DFT results

Formula  Case  Functional  Remark  Reactive adsorption energy from the gas (negative if exothermic) [eV]
GaMe3 adsorbed on Si(100)-(2×1), with one F on each dimer atom  coverage 0.85 per nm², reacted: split into GaC2H6 (on Si) and CH3 (on Si), 1 Ga-C bond opened  RPBE-D3//r²SCAN+rVV10  not checked against measurements; other products may be lower  -0.77
benzaldehyde adsorbed on dried amorphous SiO2, with strained, exposed Si and 1.4 free OH per nm²  coverage 0.69 per nm², reacted: its O on 1 Si, 1 of its C on 1 O, inserted into a surface bond, and in the surface 1 Si-O bond opened  HSE06-D3//r²SCAN+rVV10  the same calculation in r2SCAN+rVV10 missed its lab check; one small patch, and a learned potential made the glass; the surface is metastable, as it has a lower form; other products may be lower  -2.18
SOCl2 adsorbed on Si0.5Ge0.5(100)-(2×1), with one H on each dimer atom  coverage 0.82 per nm², reacted: split into SOCl (on Si) and Cl (on Ge), 1 S-Cl bond opened  HSE06-D3//r²SCAN+rVV10  not checked against measurements; one random arrangement of the alloy; other products may be lower  -1.90
SiMeCl3 adsorbed on amorphous HfO2 with 6.7 OH per nm²  coverage 0.84 per nm², reacted: split into SiCH3Cl2 (on O) and Cl (on Hf), 1 Si-Cl bond opened  HSE06-D3//r²SCAN+rVV10  not checked against measurements; one small patch, and a learned potential made the glass; other products may be lower  -2.23
AlMe adsorbed on hydroxylated α-Al2O3(0001), with 15.3 bridging OH per nm²  coverage 0.73 per nm², reacted: AlCH4 (with H from the surface, on O)  HSE06-D3//r²SCAN+rVV10  not checked against measurements; other products may be lower  -3.95
adsorption structure of Si₂H₆ on unterminated cubic TaN(100), distorted  coverage 0.65 per nm², reacted: split into 2 × SiH3 (on Ta), 1 Si-Si bond opened  r²SCAN+rVV10  this method missed its lab check; the thin slab distorts; the surface is metastable, as it has a lower form; other products may be lower  -2.52
NF3 adsorbed on Mo(110), with half a layer of O in threefold hollows (2×1)  coverage 0.89 per nm², reacted: split into N (on Mo) and 3 × F (on Mo), 3 F-N bonds opened  rev-vdW-DF2  not checked against measurements; other products may be lower  -9.96